freestanding (100)-oriented tetragonal Hf0.5Zr0.5O2 (P42/nmc) thin film with a thickness of 6 cation layers, indexed on a 3.6 × 3.6 × 5.2 Å cell, Hf and Zr in alternate planes, bare by one-shot HSE06 on r2SCAN+rVV10 orbitals and geometries (remark: not checked against measurements) -> energy of the parent bulk crystal relative to the bulk monoclinic (P21/c) phase 125.5 meV per cation
vacuum-separated HfO2 (111) slab containing 5 cation planes and constructed from the non-centrosymmetric orthorhombic structure (space group Pca2_1), polar axis c, 1×2 cell, with 3 × (OH⁻ added on the positive face and H⁺ added on the negative face) per 90 Å² cell by PBEsol on r2SCAN+rVV10 geometries (remark: not checked against measurements) -> energy of the parent bulk crystal relative to the bulk monoclinic (P21/c) phase 60.0 meV per cation
a free-standing (010) film of 4 cation layers cut from non-polar orthorhombic (Pbcn) ZrO2, indexed on a 5.0 × 5.6 × 5.2 Å cell, bare by LDA on r2SCAN+rVV10 geometries (remark: not checked against measurements) -> energy of the parent bulk crystal relative to the bulk monoclinic (P21/c) phase 198.1 meV per cation